{"formula": "niobium gallium boride (Nb₄GaB)", "sg": "Cmcm, no. 63", "xc": "DFT-r2SCAN", "enthalpy of formation [eV/atom]": -0.37}
{"formula": "copper niobium telluride (CuNbTe₂)", "sg": "P2₁/m, no. 11", "xc": "r2SCAN+rVV10", "volume [A^3/atom]": 22.3}
{"formula": "yttrium copper silicide (YCu₄Si₂)", "sg": "Cmmm, no. 65", "case": "(130) surface", "xc": "DFT-r2SCAN", "surface energy γ [J m-2]": 1.48}
{"formula": "copper beryllium gallium selenide (CuBe₂GaSe₄)", "sg": "I-42m, no. 121", "xc": "DFT-r2SCAN", "volume [A^3/atom]": 19.4}
{"formula": "Sr2GdRuO6", "sg": "P21/c", "xc": "DFT-r2SCAN", "volume [A^3/atom]": 13.9}
{"formula": "epsilon-InSe", "xc": "strained cells' stresses (r2SCAN+rVV10)", "longitudinal elastic constant supplied to AMSET [GPa]": 48}
{"formula": "palladium telluride (PdTe₄)", "sg": "Pmna, no. 53", "case": "(010) surface", "xc": "r2SCAN+rVV10", "workfunction [eV]": 5.03}
{"formula": "Cr₅Se₆S₂", "sg": "C2/m, no. 12", "case": "(11-1) surface", "xc": "DFT-r2SCAN", "workfunction [eV]": 5.51}
{"formula": "mercury ruthenium oxide (HgRuO₄)", "sg": "P2/c, no. 13", "xc": "DFT-HSE06", "theoretical smallest direct band-gap energy Eg,dir [eV]": 1.28}
{"formula": "wolframite-type MgWO4", "sg": "P2/c", "xc": "DFT-r2SCAN", "phonon thermal conductivity κph in the direction where it is highest, from the Boltzmann equation with r2SCAN at 300 K [W m-1 K-1]": 10.25}
{"formula": "Sc4Bi3", "sg": "I-43d", "xc": "r2SCAN+rVV10", "orientationally averaged coefficient of linear thermal expansion αL at 300 K from fully quasiharmonic r²SCAN calculations [ppm/°C]": 15.4, "dispersion-corrected r²SCAN fraction of the positive part of CTE(300 K) compensated by modes with γi < 0 [%]": 0.00, "high-temperature limit of αK_T from r²SCAN with a van der Waals correction [MPa/K]": 2.92}
{"formula": "Ba4ZrRu3O12", "sg": "R-3m", "xc": "DFT-r2SCAN", "remark": "the magnetic order is undecided", "highest magnetic moment on any atom [Bohr magnetons]": 1.11, "saturation magnetization [T]": 0.00}